Simulation summary

## gas-phase conversion of SiH3N(CH3)2 to SiH2ClN(CH3)2 via protonolysis by HCl with release of H2
ωB97X-D3(BJ) results
reaction entropy ΔSr (298 K, 1 bar): -30.3 J/(mol K)
reaction zero-point energy change ΔE_ZPE: -5.6 kJ/mol

## indium incorporated at one Si lattice site 4.4 Å beneath the Si-terminated (111) surface of TiSi2 (C54), a < b < c setting
RPBE on rescaled rev-vdW-DF2 geometries results
remark: the same calculation in rev-vdW-DF2 missed its lab check on pure metals; the clean surface is partly reconstructed
ΔE_sub (In from InH3(g) − 3/2 H2(g), Si to Si(s)): 0.04 eV

## diamond cubic Si (Fd-3m), interstitial Hf, in the lowest form on its migration path
DFT (r2SCAN) results
remark: this method missed its lab check
lowest principal value of the force dipole tensor at defect charge q = 0 (positive when it dilates the crystal): 6.5 eV
intermediate principal elastic dipole component, charge 0 (sign convention: positive = expansive): 6.8 eV
maximum eigenvalue of the elastic dipole tensor Pij for q = 0 (positive = expansive): 6.8 eV

## the Os vacancy on Al-terminated CsCl-type OsAl(100), ideal cut, lowest-energy termination
DFT (r2SCAN) results
remark: not checked against measurements; uses lower magnetic states in which it wasn't relaxed
effective energy of formation at 300 °C with respect to the bulk stoichiometric crystal: 1.08 eV

## slab model of the tetragonal Hf0.5Zr0.5O2 (112) surface (P42/nmc, free-standing, 8 cation layers), Miller indices referred to a 3.6 × 3.6 × 5.2 Å cell, alternating Hf and Zr planes, 1 O each replaced by 2 F per surface per 37 Å² cell
r2SCAN+rVV10 results
remark: not checked against measurements; the film left that phase as it relaxed, and what it became depends on the search
distance between cation planes 1 and 2, counting inward from the surface (average of top and bottom faces): 1.486 Å
distance between cation planes 2 and 3, counting inward from the surface (average of top and bottom faces): 2.116 Å
distance between cation planes 3 and 4, counting inward from the surface (average of top and bottom faces): 1.566 Å
distance between cation planes 4 and 5, counting inward from the surface (average of top and bottom faces): 2.071 Å

## amorphous InGaZnO4 (cooled at 3 K/ps), In atom (neighbours O at 2.09, 2.10, 2.19, 2.20 and 2.22 Å; nearest metal Zn at 3.25 Å; 3.51 Å from the defect) at an O vacancy (charge +1; the missing O was bonded to 3 Ga; nearest metals Ga at 1.8 Å, Ga at 2.0 Å, Ga at 2.4 Å, Ga at 2.8 Å and Zn at 3.4 Å)
DFT (r2SCAN) results
remark: a learned potential made the glass; this form is never the stable one in HSE06
integrated s spin density within the atom's PAW sphere: -0.001 electrons
p-orbital spin population in the atom's PAW sphere: -0.001 electrons
on-site d spin population (PAW sphere): 0.000 electrons

## bare Ru(0001), reaction Ru(tmm)(CO)3 → C7H5O3Ru* + H* (by C-H scission; Ru(tmm)(CO)3 = tricarbonyl(trimethylenemethane)ruthenium) at a full inhibitor layer of ethanethiol (bound by EtSH → C2H5S* + ½ H2; 6.3 per nm²), 1.57 nm² cell
r2SCAN+rVV10 results
remark: not checked against measurements; a higher saddle may lie on the way; the inhibitors move aside, over an unknown barrier
ETS − E(separated reactants): 2.58 eV
surface reaction barrier starting from the adsorbed state: 3.01 eV
transition-state energy difference between the inhibited and uninhibited surfaces (inhibited − uninhibited, each at its best site): 6.21 eV

## Al solute atom at the [001] symmetric tilt Σ5 (210) grain boundary in face-centred cubic Rh, Rh substitutional site, 1.8 Å off the boundary plane, 1 solute/0.81 nm²
DFT (r2SCAN) results
remark: this method missed its lab check
ΔE_seg (bulk Rh substitutional reference, negative = exothermic segregation): 0.04 eV

## C (Fd-3m), Rh on C's site, in its lowest form at each charge
DD-r2SCAN results
relaxation volume in charge state 0: 12.1 Å^3
strain derivative of the formation energy in charge state 0 under tensile biaxial strain in the (001) plane: -633 meV/%
lowest slope of formation energy vs. tensile strain among defect orientations, uniaxial stress along [110], charge 0: -356 meV/%
rate of change of the formation energy with uniaxial-stress tensile strain along [110], q = 0, highest value over orientations: -270 meV/%

## polar orthorhombic (Pca21) Hf0.25Zr0.75O2 with Ce on 6.25% of the cation sites, stress-free, one quasi-random Zr23Hf7Ce2O64 cell
DFT (LDA) results
average low-frequency dielectric constant at constant strain: 25.0
static k value along the long a-axis at fixed strain: 21.7
static dielectric tensor component ε22 at constant strain: 27.0
static dielectric constant along the polar c axis at fixed strain: 26.3

## clean NiO(100) slab, reaction NiCl2(NMe3)* + NMe3(g) → NiCl2(NMe3)2* at a top Ni atom (originally bonded to 5 O), A = 1.38 nm² per surface cell
r2SCAN+rVV10 results
remark: not checked against measurements
reaction energy of the ligand's uptake: -0.37 eV

## gaseous TiCp(OH)2, name: (cyclopentadienyl)dihydroxotitanium
binary-encounter-Bethe (BEB) theory on Hartree-Fock orbitals with an ωB97M-V threshold results
remark: not checked against measurements; Hartree-Fock's electronic state may differ from DFT's
electron-impact ionisation rate coefficient for Maxwellian electrons at kT = 2 eV: 1.1e-15 m³/s
electron-impact ionisation rate coefficient for Maxwellian electrons at kT = 3 eV: 5.9e-15 m³/s
electron-impact ionisation rate coefficient for Maxwellian electrons at kT = 5 eV: 2.9e-14 m³/s
electron-impact ionisation rate coefficient for Maxwellian electrons at kT = 10 eV: 1.3e-13 m³/s

## V_Si near the interface of Si0.75Ge0.25 grown pseudomorphically on Si(001), 3.4 Å from interface 1 on the Si0.75Ge0.25 side, site with 4 Si neighbors
hybrid DFT (HSE06) results
remark: one site in one model
M_tot (spin) for charge state -1: 1 Bohr magnetons
shortest Si···Si separation across the vacancy, charge state -1: 2.82 Å
largest Hirshfeld atomic magnetic moment, on Si, in charge state -1: 0.22 Bohr magnetons

## reactant complex of the gas-phase ligand exchange SiH3N(CH3)2 + Al(CH3)3 → SiH2(CH3)(N(CH3)2) + AlH(CH3)2, multiplicity: singlet
PBE0-D3(BJ)//ωB97X-D3(BJ) results
remark: not checked against measurements
enthalpy relative to the separated reactants at 298 K: -91.1 kJ/mol

## wurtzite beryllium monoxide (No. 186), H interstitial defect, charge +1, C3v symmetry, atom: the defect's H, with 1 O as neighbours
DFT (r2SCAN) results
highest single-atom vibrational wavenumber with all other atoms frozen: 3775 1/cm
middle principal Einstein frequency of the atom with the rest of the lattice held fixed: 585 1/cm
single-atom vibrational frequency in the softest direction with all other atoms frozen: 582 1/cm

## an isolated pair of neutral Na and Xe atoms, lowest electronic state found, head-on collision, by centre-of-mass energy
scalar-relativistic Hartree-Fock results
remark: not checked against measurements
turning-point distance for a collision energy of 1000 eV: 0.526 Å